Simulation summary

Calculations on cubic CdS (110)/cubic InAs (110), fit 2 with HSE (remark: this method missed its lab check) yield a ΔEv (CdS relative to InAs) of -1.45 eV and a ΔEc (CdS relative to InAs) of 0.37 eV.
With r2SCAN+rVV10 with HSE06 band edges, we obtain for tetragonal HgCdTe2 (100) [zincblende (110)]/orthorhombic SrHfO3 (001) a ΔEv (HgCdTe2 relative to SrHfO3) of 2.86 eV and a ΔEc (HgCdTe2 relative to SrHfO3) of -2.45 eV.
With r2SCAN+rVV10 with HSE06 band edges, we obtain for Cm InGa3N4(010) [wurtzite (11-20)] on Cmce P(010) a ΔEv (InGa3N4 relative to P) of -1.61 eV and a ΔEc (InGa3N4 relative to P) of 0.18 eV.
With r2SCAN+rVV10 with HSE06 band edges, we obtain for P43212 ZnP2(001) on P3221 SiO2(01-11) a ΔEv (ZnP2 relative to SiO2) of 3.29 eV and a ΔEc (ZnP2 relative to SiO2) of -2.45 eV.
Calculations on tetragonal InGaAs2 (112) [zincblende (110)]/tetragonal AlInAs2 (112) [zincblende (110)], fit 2 with r2SCAN+rVV10 (remark: not checked against measurements) yield a ΔEv (InGaAs2 relative to AlInAs2) of 0.26 eV and a ΔEc (InGaAs2 relative to AlInAs2) of -0.64 eV.
Calculations on monoclinic Bi2O3 (11-1)/cubic Ar (111) with r2SCAN+rVV10 with HSE06 band edges yield a ΔEv (Bi2O3 relative to Ar) of 5.36 eV.
Calculations on tetragonal AgAlSe2 (101)/chalcopyrite MgGeP2 (101), fit 2 with r2SCAN+rVV10 with dielectric-dependent hybrid r2SCAN band edges (remark: this method missed its lab check) yield a ΔEv (AgAlSe2 relative to MgGeP2) of -0.55 eV and a ΔEc (AgAlSe2 relative to MgGeP2) of -0.03 eV.
Calculations on cubic GaP (110)/cubic Si (110), fit 2 with r2SCAN+rVV10 (remark: this method missed its lab check) yield a ΔEv (GaP relative to Si) of -0.43 eV and a ΔEc (GaP relative to Si) of 0.60 eV. When the interface of Si with GaP is measured, the valence band offset is 0.8 eV (Si's edge is the higher, photoemission) and the conduction band offset is 0.33 eV (GaP's edge is the higher, (110) face, amorphous or crystalline Si on GaP(110), photoemission).
With r2SCAN+rVV10 with HSE06 band edges, we obtain for rhombohedral MoS2 (0001)/hexagonal CdSe (10-10) a ΔEv (MoS2 relative to CdSe) of 0.39 eV and a ΔEc (MoS2 relative to CdSe) of 0.34 eV.
With r2SCAN+rVV10 with HSE06 band edges, we obtain for rhombohedral Ga2O3 (01-12)/M'-GdTaO4 (001) (remark: 4f levels left out) a ΔEv (Ga2O3 relative to GdTaO4) of -0.67 eV and a ΔEc (Ga2O3 relative to GdTaO4) of -1.64 eV.
With r2SCAN+rVV10 with HSE06 band edges, we obtain for rhombohedral Ba2NF (0001)/zircon-type ZrSiO4 (100) a ΔEv (Ba2NF relative to ZrSiO4) of 4.65 eV and a ΔEc (Ba2NF relative to ZrSiO4) of 0.00 eV.
With r2SCAN+rVV10 with HSE06 band edges, we obtain for tetragonal BiOF (001)/cubic SiGe (110) a ΔEv (BiOF relative to SiGe) of -3.92 eV.
Calculations on I-42d AgInS2(110) on I-42d AgGaSe2(110), fit 2 with r2SCAN+rVV10 (remark: not checked against measurements) yield a ΔEv (AgInS2 relative to AgGaSe2) of -0.24 eV and a ΔEc (AgInS2 relative to AgGaSe2) of -0.27 eV.
Calculations on cubic GaSb (110)/α-SrTa2O6 (001) with r2SCAN+rVV10 with HSE06 band edges yield a ΔEv (GaSb relative to SrTa2O6) of 4.25 eV and a ΔEc (GaSb relative to SrTa2O6) of 0.06 eV.
With r2SCAN+rVV10 with HSE06 band edges, we obtain for α-Ge3N4 (10-10)/cubic GeTe (110) a ΔEv (Ge3N4 relative to GeTe) of -1.81 eV and a ΔEc (Ge3N4 relative to GeTe) of 1.73 eV.
Calculations on trigonal SiO2 (01-11)/half-Heusler NdPdBi (110) with r2SCAN+rVV10 with HSE06 band edges (remark: 4f levels left out) yield a ΔEv (SiO2 relative to NdPdBi) of -4.94 eV and a ΔEc (SiO2 relative to NdPdBi) of 2.71 eV.